DFT results

| Crystal | Symmetry | Theory | Atomic volume [Å^3/atom] |
|---|---|---|---|
| orthorhombic GaCu2La2 | No. 65 | r²SCAN | 23 |